Calculated properties

r²SCAN+rVV10 predicts that Sn2SeTe (space group Cm) has a hole mass (harmonic mean over directions) of 0.164 m_e.